Calculated properties

crystal & system & functional & remark & charge state stable for all Fermi levels in the Si band gap [e] \\
\hline
B on Si's site near the interface of SiO2 on Si(001) & 3.7 Å into the Si from interface 1 & HISS & one site in one model; shallow levels aren't counted & -1 \\